DFT results

Hf$_2$Zr$_3$N$_5$ (space group R$\bar{3}$m) was studied in GGA-PBEsol, where its V/N equals 11.6 A^3/atom.
Within GGA-PBEsol, NiFe (space group P-6m2) is found to have a density of electronic states g(E) within roughly 0.2 eV on either side of the Fermi level of 0.931 states/eV per atom, an average Fermi velocity of 3.275 10⁵ m/s, a spin polarisation of the electronic states near the Fermi level of -43.57 % and a largest local spin magnetic moment μ$_{spin}$ of 2.375 μB. Experiment gives Fe0.5Ni0.5 (alloy, Fm-3m) an ordered moment of 2.6 μB (for Fe, neutron diffraction and magnetometry).
Ag$_6$Cr$_2$O$_8$BrCl (space group P4mm) was studied in revTPSS (remark: doubtful: it includes the strain energy of another functional's geometry), where its formation energy per atom equals -0.74 eV/atom.
KInClBr (space group P4mm) (+2% biaxial strain in the (100) plane) was studied in GGA-PBEsol, where its length of lattice vector c equals 7.846 Å, its D$_{calc}$ equals 3.895 g/cm³, its average nearest-neighbour interatomic distance equals 3.263 Å, its d$_{min}$(In–first shell) equals 3.328 Å, its longest In–X distance (X = first-shell neighbor) equals 4.097 Å and its lattice strain Δd/d$_0$ of the (100) planes equals -1.085 %.
Cu$_2$CoSnSe$_4$ (space group I$\bar{4}$2m) was studied in GGA-PBEsol, where its density of electronic states g(E) within roughly 0.2 eV on either side of the Fermi level equals 0.506 states/eV per atom, its spin polarisation of the electronic states near the Fermi level equals -38.28 % and its largest local spin magnetic moment μ$_{spin}$ equals 1.763 μB.
Sc$_5$In$_2$N$_7$ (space group I4/mmm) (-2.25% biaxial strain in the (001) plane) was studied in PET-OMat-S (machine-learned potential), where its V/N equals 11.7 A^3/atom.
Ca$_6$MnFe$_3$O$_{12}$ (space group C2) was studied in r²SCAN, where its largest local spin magnetic moment μ$_{spin}$ equals 4.040 μB.
Sc5Al3N8 (space group Pm) (Pm order with 33% unlike pairs) was studied in GGA-PBE, where its V/N equals 10.4 A^3/atom.